DFT results

formula & space group & system & functional & remark & result \\
\hline
MoWO$_6$ & P4mm, No. 99 & under uniaxial strain of -3.6% in the [110] direction, other dimensions fixed & GLLB-SC & doubtful: the cells may differ in a second way, such as a distortion that only some of them made, so their differences needn't come from the stated change & CBM effective mass 0.38 mₑ \\
Ga4Sb3Bi & P-43m & - & r2SCAN & - & theoretical E$_{gap}$ 0.00 eV \\